interstitial oxygen in amorphous indium gallium zinc oxide (In:Ga:Zn = 3:2:1), at a site where it rests at charge 0 as a peroxide ion, with O bonded to Zn at 2.10 Å, In at 2.13 Å, In at 2.37 Å, and O bonded to Ga at 2.08 Å, In at 2.27 Å, In at 2.58 Å by r2SCAN (remark: a learned potential made the glass; not checked against measurements, and a related check on crystals missed; a single hole may be bound too weakly; one site in one model) => transition level below conduction band (0/-1) 0.22 eV, transition level below conduction band (-1/-2) 0.88 eV, transition level above valence band (0/-1) 0.88 eV, transition level above valence band (-1/-2) 0.22 eV
aluminum nitride AlN, nearest-neighbor Mg_Al–B_Al pair, in its lowest form at each charge by r2SCAN (remark: not checked against measurements) => relaxation volume (charge 0) 0.4 Å³, slope of the formation energy with tensile biaxial strain in the (001) plane (charge 0) -44 meV/%, slope of the formation energy with tensile strain under uniaxial stress along [100] (charge 0, minimum over orientations) -46 meV/%, slope of the formation energy with tensile strain under uniaxial stress along [100] (charge 0, maximum over orientations) 44 meV/%
pristine Cu(111), reaction RuO4 → RuO3* + O* at a full inhibitor layer of 1,2,4-triazole (bound by triazole → C2H2N3* + ½ H2; 5.4 per nm²), 1.48 nm² cell by rev-vdW-DF2//r2SCAN+rVV10 (remark: not checked against measurements; the inhibitors move aside, over an unknown barrier; the top may be a constrained point on the way into the layer) => transition-state energy (relative to the separated reactants) 0.03 eV, shift of the transition-state energy by the inhibitor (inhibited less uninhibited surface, each at its best site) 1.83 eV
decomposition of surface-bound SiH₂Cl to surface-bound SiHCl and hydrogen adatom on Rh(211) by RPBE//rev-vdW-DF2 (remark: a bond is so stretched that an adsorbate may be little more than its pieces) => activation barrier from the adsorbed reactant 0.01 eV
gas-phase cleavage of InCl(NH₃)⁺ into InCl and NH₃ with charge retention on NH₃ by ωB97M-V//ωB97X-D3(BJ) (remark: not checked against measurements) => dissociation energy at 0 K 2.42 eV
CH₃C(CH₂)CH₃ adsorbate on the silicon-terminated (112) face of tetragonal-phase MoSi₂ by rev-vdW-DF2 (remark: this method missed its lab check) => adsorption energy (negative if bound) -1.19 eV, formation energy (against CH4(g) and H2(g)) 2.11 eV
gas-phase dissociative electron attachment e⁻ + InCl(OtBu) → In(OtBu)⁻ + Cl by PBE0-D3(BJ)//ωB97X-D3(BJ) (remark: not checked against measurements) => thermochemical threshold energy at 0 K 1.89 eV
Si0.5Ge0.5(100), with OH on each dimer's Si and H on its Ge, on alternate sides of the row, reaction OH* + BuSH → SBu* + H2O (BuSH = butanethiol), 1.22 nm² cell by r2SCAN+rVV10 (remark: one random arrangement of the alloy) => H-O distance at the transition state (a bond that the reaction forms) 1.05 Å, Si-S distance at the transition state (a bond that the reaction forms) 2.69 Å, S-H distance at the transition state (a bond that the reaction breaks) 1.89 Å, Si-O distance at the transition state (a bond that the reaction breaks) 1.91 Å, lower bound on the transition state's imaginary frequency 170 cm-1
amorphous oxide of In and Zn in the atomic ratio 1:3, O atom (of those within 4 Å) whose 1s level changes most at an O vacancy (charge +2) by LAK with a full core hole on r2SCAN geometries (remark: such values missed their lab check; a learned potential made the glass; some sites include a lasting rearrangement of the glass) => scatter (1σ) of the shift of the centroid of the O K-edge absorption (over 16 sites) 0.21 eV, shift of the centroid of the O K-edge absorption (relative to the same atom without the defect, mean over the 4 sites where it's bonded to 2 In and 2 Zn) 0.00 eV, shift of the centroid of the O K-edge absorption (relative to the same atom without the defect, mean over the 6 sites where it's bonded to 1 In and 3 Zn) -0.04 eV, shift of the centroid of the O K-edge absorption (relative to the same atom without the defect, mean over the 3 sites where it's bonded to 4 Zn) -0.28 eV
aluminum and fluorine co-doped monoclinic Hf₀.₅Zr₀.₅O₂ (P21/c) with cation-site and anion-site dopant fractions of 12.5% and 6.25% respectively, stress-free, one quasi-random Hf14Zr14Al4O60F4 cell by r2SCAN+rVV10 => effective coordination number of Al 5.1, mean bond length of Al 1.880 Å, effective coordination number of Hf 6.5, mean bond length of Hf 2.118 Å, effective coordination number of Zr 6.4, mean bond length of Zr 2.124 Å
gallium nitride GaN, Li_Ga center, charge -2, no free-carrier scattering, 1e20 defects/cm³ by r2SCAN + T-matrix and Boltzmann transport (remark: this method missed its lab check on dopants that give free carriers; the defect's scattering is probably a little low) => lattice thermal conductivity at 300 K (perpendicular to c) 134 W/(m K), lattice thermal conductivity at 300 K (along c) 130 W/(m K)
a-Al₂O₃ with a surface OH coverage of 7.2 per nm², reaction Ru(chd)(CO)3 → Ru(chd)(CO)2* + CO (Ru(chd)(CO)3 = tricarbonyl(1,3-cyclohexadiene)ruthenium), 1.11 nm² cell by r2SCAN+rVV10 (remark: not checked against measurements; one patch of a glass that a learned potential made; other bonds change too; the slab has a lower form) => reaction energy (from the separated reactants to the adsorbed products) 0.03 eV, reaction energy (from the separated reactants to the separated products) 0.31 eV, desorption energy of the gaseous product 0.28 eV
Ca-Mg-Pt compound Ca₂MgPt₂ in Immm, No. 71, (010) top surface, current in that plane and perpendicular to [100], single crystal with fully diffuse surfaces by r2SCAN + a Boltzmann size-effect model (remark: not checked against measurements; its bulk resistivity comes from a calculation that missed its lab check) => thin-film resistivity at 295 K (5 nm thick) 29.4 μΩ cm, thin-film resistivity at 295 K (10 nm thick) 20.8 μΩ cm, thin-film resistivity at 295 K (20 nm thick) 16.3 μΩ cm
In-Ga-Zn oxide (amorphous, 1:1:4 metal atomic ratio), O atom (bonded to 1 Ga and 2 Zn; to 1 Ga and 3 Zn without the defect; 3.00 Å from the defect) at an O vacancy holding one H (charge +1; as H on metal; the missing O was bonded to 1 Ga and 2 Zn; nearest metals Zn at 1.9 Å, Ga at 1.9 Å, Zn at 2.3 Å, Zn at 3.5 Å and In at 3.6 Å) by r2SCAN (remark: such values missed their lab check; a learned potential made the glass) => quadrupole coupling C_Q of ¹⁷O 2.44 MHz, field-gradient asymmetry η 0.49
the CsCl-type RuAl(110) / 7.9 Si atoms per nm² / CsCl-type RuAl(110) junction, listed from the bottom up, close-packed rows parallel by LAK + Landauer transport (remark: the same calculation in r2SCAN missed its lab check on sharp joins of pure metals; an idealized interface) => specific resistance 1.69 fΩ m², mean electron reflection probability 69.6 %, Landauer conductance per area 0.4122 ×10¹⁵ S/m²
BN in F4̄3m, No. 216, Mgᵢ center, in the lowest form on its migration path by r2SCAN (remark: not checked against measurements) => isotropic principal value of the elastic dipole (positive if it expands the crystal) (charge +2, Fermi level at the valence band top) 34.3 eV
[PtCl(OH)₃(H₂O)₂](aq) + H⁺(aq) + Cl⁻(aq) = [PtCl₂(OH)₂(H₂O)₂](aq) + H₂O by ωB97M-V/SMD//B3LYP-D4 with 12 explicit outer waters plus a DLPNO-CCSD(T) correction found without them (remark: not checked against measurements, and ωB97M-V/SMD's mean absolute error on binding constants is 1.8 log units) => log10 of the equilibrium constant at 25 °C 4.6
NH₂/H-terminated Si(100)-(2×1) (one of each per dimer, all NH₂ on one side of the row), etch step (*Si)2(*SiH)Si(NH2) + H2O(g) → (*Si)2(*SiH)Si(OH) + NH3(g) (H2O replacing NH2), 1.18 nm² cell by rev-vdW-DF2//r2SCAN+rVV10 (remark: not checked against measurements) => adsorption energy before reaction (negative if bound) -0.52 eV, reaction energy (from the separated reactants to the separated products) -0.41 eV, reaction energy (from the separated reactants to the adsorbed products, before desorption) -0.57 eV, desorption energy of the gaseous product 0.16 eV
hydroxylated m-HfO₂(1̄11) with terminal and bridging OH coverages of 2.3 and 2.3 nm⁻², Si atom (bonded to 3 H and N, and to 2 O of the surface) of intact adsorbed trisilylamine, coverage 0.76 per nm² by r2SCAN+rVV10 => shortest bond length Si-H 1.51 Å, longest bond length Si-H 1.68 Å, bond length Si-N 1.90 Å, shortest bond length Si-O (to the surface) 1.83 Å, longest bond length Si-O (to the surface) 1.90 Å, height above the adsorbate-free surface's top heavy atom 0.4 Å
SiMe2(NMe2)2 adsorbed on amorphous SiO2 with 2.1 OSiMe3 and 2.1 OH per nm², coverage 0.69 per nm², intact by r2SCAN+rVV10 (remark: not checked against measurements; one small patch, and a learned potential made the glass; the surface is metastable, as it has a lower form) => adsorption energy (negative if bound) -0.77 eV
In-Ga-Zn oxide (amorphous, 1:2:1 metal atomic ratio), Zn atom (neighbours O at 1.99, 2.02, 2.07, 2.10 and 2.21 Å; nearest metal Ga at 2.88 Å; 4.77 Å from the defect) at an O vacancy (charge +1; the missing O was bonded to 1 In, 1 Ga and 1 Zn; nearest metals Ga at 1.9 Å, Zn at 2.0 Å, In at 2.9 Å, Ga at 3.1 Å and Ga at 3.2 Å) by HSE06 on r2SCAN geometries (remark: a learned potential made the glass; this form is never the stable one in HSE06) => net s spin on the atom (in its PAW sphere) 0.001 electrons, net p spin on the atom (in its PAW sphere) 0.002 electrons, net d spin on the atom (in its PAW sphere) 0.001 electrons
gas-phase reaction cyclo[CH(SiI3)CHCHCHCH] → cyclo[CH(SiI2)CHCHCHCH] + I by a collision-limit estimate on PBE0-D3(BJ) with Lindemann falloff (remark: not checked against measurements) => log10 of an upper bound on the rate constant in s⁻¹ (300 °C, in 100 Pa of N2) -8.4
zirconium nickel phosphide Zr₂Ni₁₂P₇ in P6̄, No. 174, r2SCAN structure by r2SCAN + spin-orbit coupling + Boltzmann transport with a constant mean free path (remark: the same calculation in r2SCAN missed its lab check; the mean Hall coefficient's sign depends on the scattering that is assumed; so anisotropic that a polycrystal's value can lie far from the mean) => ordinary weak-field Hall coefficient at 295 K (negative if electron-like) (field along a) 5.50 ×10⁻¹⁰ m³/C, ordinary weak-field Hall coefficient at 295 K (negative if electron-like) (field along c) -17.3 ×10⁻¹⁰ m³/C, ordinary weak-field Hall coefficient at 295 K (negative if electron-like) (averaged over directions) -2.09 ×10⁻¹⁰ m³/C
amorphous Si₃N₄ with 4.3×10¹⁴ cm⁻² NH₂ and 4.3×10¹⁴ cm⁻² NH, HfCl4 adsorbed on a full inhibitor layer of butylamine (bound by BuNH2 → C4H11N*; 1.7 per nm²), 1.16 nm² cell, gas at 10 Pa by transition-state theory on ωB97M-V//r2SCAN+rVV10 (remark: not checked against measurements; one patch of a glass that a learned potential made; the slab has a lower form; with estimated vibrations) => log10 of the equilibrium fractional coverage by the intact molecule, ignoring reactions (250 °C) 0.0
N2O adsorbed on θ-TaN(0001), with a full layer of NH in the places of the next N, coverage 1.12 per nm², intact by r2SCAN+rVV10 (remark: not checked against measurements; an idealized termination; at best metastable, as a reacted form is lower in r2SCAN+rVV10) => adsorption energy (negative if bound) -0.19 eV
bare Ge(100) with tilted surface dimers in a p(2×2) arrangement, etch step (*Ge)2(*GeBr)GeBr → the surface without it + GeBr2(g) (GeBr2 leaving, with its neighbour's Br; once the site has reacted with 1 Br2), 1.28 nm² cell by HSE06-D3(BJ)//r2SCAN+rVV10 (remark: r2SCAN+rVV10 missed its lab check on desorption; for the first to leave a perfect terrace) => reaction energy (to the separated products) 4.34 eV
electron-induced heterolytic cleavage TiF₂(OH) → TiF(OH)⁺ + F⁻ in the gas phase by ωB97M-V//ωB97X-D3(BJ) (remark: not checked against measurements) => thermochemical threshold energy at 0 K 10.24 eV
bare TiN(100), reaction Ru(dmbd)(CO)3 → Ru(dmbd)(CO)2* + CO* (Ru(dmbd)(CO)3 = tricarbonyl(2,3-dimethylbutadiene)ruthenium) at a full inhibitor layer of acetic acid (bound by AcOH → C2H3O2* + ½ H2; 5.6 per nm²), 1.78 nm² cell, gas at 10 Pa by transition-state theory on optB88-vdW//r2SCAN+rVV10 (remark: not checked against measurements; from a constrained structure, not a true saddle; its electronic state is in doubt; the final products' energy is unknown; with estimated vibrations) => log10 of the net rate per site in s⁻¹, ignoring competing reactions (150 °C) -36.2, log10 of the net rate per site in s⁻¹, ignoring competing reactions (250 °C) -29.8, log10 of the net rate per site in s⁻¹, ignoring competing reactions (350 °C) -25.5
tetragonal (P42/nmc) ZrO2 with Sc on 6.25% of the cation sites and compensating vacancies on 1.56% of the O sites, clamped to the polar phase's (111) plane at -1% biaxial strain, in its own lowest orientation, one quasi-random Zr30Sc2O63 cell by r2SCAN+rVV10 => density 5.978 g/cm³, effective polar phonon frequency 215 cm-1
In-Ga-Zn oxide (amorphous, 1:3:6 metal atomic ratio), Zn atom (bonded to 4 O at 1.93 to 2.08 Å), defect-free, quenched sample 4 by r2SCAN with semicore states (remark: such values missed their lab check; a learned potential made the glass) => quadrupole coupling C_Q of ⁶⁷Zn 19.3 MHz
amorphous Si2N2O, reaction Si-N + H2 → Si-H + H-N of one molecule with one Si-N bond, at one 1.75 Å bond picked as typical, with the attacked Si bonded to 1 O and 3 N, and the leaving N to 3 Si at angles of 119° and 132° to the bond, with the molecule beside it, before it reacts by r2SCAN+rVV10 (remark: a learned potential made the glass) => Bader charge of the attacked Si 3.13 e, Bader charge of the leaving N -2.33 e, Bader charge of the molecule's attacking H 0.01 e, Bader charge of the transferred H -0.03 e
[TaCl₆]⁻ anion in water, octahedral, singlet by ωB97M-V/SMD//B3LYP-D4 with no outer waters => intrinsic atomic orbital charge on Ta 1.31 e, mean intrinsic atomic orbital charge per Cl ligand -0.39 e